{"formula": "MoNbTe4", "sg": "P-6m2, No. 187", "case": "W substitutional on Mo, on 1 of 4 sublattice sites", "xc": "PET-MAD-S 1.6 (machine-learned potential)", "remark": "doubtful: it includes the strain energy of another functional's geometry", "energy of substitution [eV]": 0.7}
{"formula": "ordered Sn0.5Ge0.5", "sg": "P63mc, No. 186", "case": "Sb substitutional on Ge, on 1 of 18 sublattice sites", "xc": "DFT-PBE", "remark": "doubtful: it includes the strain energy of another functional's geometry", "energy of substitution [eV]": 0.3}
{"formula": "RuAl2", "sg": "I4/mmm", "case": "Fe substituting for Ru, under -0.5% of biaxial strain in the (001) plane, 1 in 9", "xc": "DFT-PBEsol", "energy of substitution [eV]": 0.9}
{"formula": "FeCoPtNi", "sg": "Pmmm", "case": "Ag substituting for Co, 1 in 8", "xc": "DFT-r2SCAN", "remark": "doubtful: it includes the strain energy of another functional's geometry", "energy of substitution [eV]": 1.0}